Calculated properties

| compound | space group | method | bulk modulus [GPa] |
|---|---|---|---|
| AuLi<sub>3</sub>Br<sub>4</sub> | I4/mmm | PBE | 30 |